Within r2SCAN, trigonal Ca6N3IBr2 in P-3m1 is found to have a rigidity modulus of 39.0 GPa, an elastic modulus (E) of 95.8 GPa, a Poisson ratio of 0.23, a crystal density of 3.72 g/cm3, an incompressibility K of 58.6 GPa and a universal anisotropy index A^U of 0.20.